DFT results

DFT (r2SCAN) run on β-Ga2O3 (C2/m, #12), Hf-on-Ga substitution adjacent to a Ga monovacancy, in its lowest form at each charge (remark: not checked against measurements) finished: relaxation volume of the defect with charge -2, electron chemical potential at the VBM = 8.8 Å^3, relaxation volume at charge -2, Fermi level at the bottom of the conduction band = -5.6 Å^3, change in formation energy per unit tensile biaxial strain in the (001) plane for charge state -2 with the Fermi level at the valence band maximum = -56 meV/%, first derivative of the defect formation energy with respect to tensile strain, [100] uniaxial stress, q = -2, Fermi level pinned at the top of the valence band = -88 meV/%
PBE0-D3(BJ)//ωB97X-D3(BJ) run on the gas-phase ligand exchange PtF6 + AlI3 → PtF5I + AlFI2 (remark: not checked against measurements; strong spin-orbit coupling is left out) finished: 298 K reaction enthalpy = -210.2 kJ/mol
RPBE//rev-vdW-DF2 run on the reaction Ti(CH2)(CH3)Cp2* → Ti(CH3)Cp2* + CH2* on Si-terminated C49-TiSi2(021) (axes a < c < b) (remark: this method puts whole depositions too far uphill) finished: reaction energy at infinite separation of the adsorbed species = 0.05 eV
harmonic transition-state theory on r²SCAN+rVV10//rev-vdW-DF2 run on reaction AlH2(Cp)* → AlH(Cp)* + H* on Al/Cu-terminated θ-CuAl2(101) (remark: the same calculation in rev-vdW-DF2 missed its lab check on barriers; an earlier saddle may be higher) finished: log10(kf/s⁻¹) at 200 °C = 11.8, log10(kf/s⁻¹) at 300 °C = 11.8, log10(kf/s⁻¹) at 400 °C = 11.9, log10 of the site-normalized backward rate constant in s⁻¹ at unit coverages, 300 °C = 8.2, log₁₀ of the surface reaction probability per collision from the gas phase at 300 °C = 0.0
rev-vdW-DF2 run on hydroxylated α-cristobalite SiO2(101) (single silanols, 4.9 OH/nm²), band of the O-H stretch of OH bonded to C and Hf (one mode per cell) at the reacting site after the step O-HfCl3* + glycol → O-HfCl2(OCH2CH2OH)* + HCl (earlier: HfCl4 binds at O-H and loses Cl as HCl), 1.6 nm² cell (remark: the product may have lower forms) finished: average length of the bonds undergoing the stretching vibration = 0.974 angstrom
HSE06 ΔSCF on r²SCAN geometries run on CuAu-I ordered In0.5Ga0.5As, C-on-As substitution adjacent to a Sn-on-In substitution, In and Ga in alternate (001) planes (the real alloy is mostly random), charge 0, atom: Ga with 1 C at 2.07 Å and 3 As at 2.53 to 2.55 Å, 2.1 Å from the defect (remark: such values missed their lab check, which had only other elements; one k-point can split like atoms by about 0.3 eV) finished: Ga 2p core-level shift relative to the perfect crystal = -0.05 eV
rev-vdW-DF2 run on the reaction CN* → C* + N* on Mo(321) precovered with 9.0 C per nm², 1.11 nm² cell (remark: not checked against measurements; the surface itself rearranges; the search may have missed a lower arrangement of the layer; may include a further rebuilding of the surface) finished: reaction energy at infinite separation of the adsorbed species = -0.71 eV
RPBE run on F at the Σ5 (001) twist grain boundary in fcc Cu, one solute atom per 0.64 nm² (remark: only its sign in r2SCAN was checked against measurements) finished: Rice-Wang change in work of separation per solute atom, solute at its most stable site on either fracture surface (negative if embrittling) = -1.73 eV